## BaAg2SiSe2Te2 [C2], (100) surface, 14.7 Å film
HISS results
remark: doubtful: the cells may differ in a second way, such as a distortion that only some of them made, so their differences needn't come from the stated change
electron affinity χ: 3.70 eV

## Pd2AgSb [Fm-3m]
DFT (LDA) results
remark: doubtful: it includes the strain energy of another functional's geometry
ΔH_f: -0.29 eV per atom

## MnFe2CuTe4 [P-42m]
MACE-MPA-0 (machine-learned potential) results
remark: not the ground state; doubtful: it relaxed to a cell whose proportions differ from the given one's by over 8%
incompressibility: 17 GPa

## MgHgPb2P4 [I-4]
PET-OMAD-S+D3(BJ) (machine-learned potential) results
elastic stiffness constant C44: 28.90 GPa
maximum zone-centre phonon frequency ω_max of the modelled cell: 370.9 cm⁻¹
ν_VRH: 0.341
polycrystalline P-wave velocity: 3.700 km s⁻¹
speed of sound (shear waves, polycrystal): 1.820 km s⁻¹
θ_D^el: 206.9 K